Calculated properties

Within GGA-PBEsol, a 2D sheet of In2Ga2Se3Te (ε_biax = +3% in plane) is found to have an average distance from each atom to its closest neighbor of 2.552 Å, a vertical distance between the top and bottom atoms of 5.200 Å, a shortest Te nearest-neighbour distance of 2.653 Å and a maximum distance from Te to its first-shell neighbors of 2.814 Å.